PBEsol gives AgCuAl₂ [P3m1] a mean Fermi velocity of 8.567 10⁵ m/s, a shear modulus (Hill average) of 30.51 GPa, a Young's modulus (Hill average) of 83.66 GPa, an elastic constant C11 of 146.8 GPa, an elastic constant C12 of 86.18 GPa and an elastic constant C13 of 78.08 GPa.
PBEsol gives α-Ta2C [P-3m1] (-3.6% biaxial strain in the (0001) plane) (remark: doubtful) a mean Fermi velocity of 3.929 10⁵ m/s.
r2SCAN predicts that NiAs-type NiTe [P63/mmc] has a mean Fermi velocity of 5.121 10⁵ m/s.
PBEsol gives B2 IrAl [Pm-3m] a mean Fermi velocity of 3.947 10⁵ m/s, a Drude plasma energy (mean over directions) of 4.354 eV and a resistivity times mean free path, ρλ (mean over directions) of 23.29 10⁻¹⁶ Ω m².
PBE predicts that hcp Mg (+1% equibiaxial strain in (0001)) (remark: doubtful) has a mean Fermi velocity of 9.492 10⁵ m/s.
AM05 gives hcp Re [P6₃/mmc] (-1.2% equibiaxial strain in (0001)) (remark: doubtful) a mean Fermi velocity of 5.608 10⁵ m/s.
LDA predicts that D022 VAl₃ (uniaxial strain ∥ [110]: -2.4%) has a mean Fermi velocity of 2.151 10⁵ m/s.
PBEsol+SOC gives PtCu [P6̄m2] a mean Fermi velocity of 6.421 10⁵ m/s.
PBEsol predicts that Au₂CuIn [P3m1] (keeping the Au₂AgIn lattice) has a mean Fermi velocity of 9.640 10⁵ m/s, a Drude plasma energy (mean over directions) of 6.651 eV, a Drude plasma energy (in the basal plane) of 6.567 eV, a Drude plasma energy (along c) of 6.818 eV, a resistivity times mean free path, ρλ (mean over directions) of 11.83 10⁻¹⁶ Ω m² and a resistivity times mean free path, ρλ (in the basal plane) of 11.48 10⁻¹⁶ Ω m².
PBEsol gives L12 Ni₃Si (1.5 GPa) a mean Fermi velocity of 1.671 10⁵ m/s, a Drude plasma energy (mean over directions) of 1.856 eV and a resistivity times mean free path, ρλ (mean over directions) of 24.11 10⁻¹⁶ Ω m².
PBEsol gives L12 Au₃Ag a mean Fermi velocity of 9.445 10⁵ m/s, a Drude plasma energy (mean over directions) of 7.945 eV and a resistivity times mean free path, ρλ (mean over directions) of 9.602 10⁻¹⁶ Ω m².
r2SCAN predicts that hcp Cd [P6₃/mmc] (remark: doubtful) has a mean Fermi velocity of 12.37 10⁵ m/s.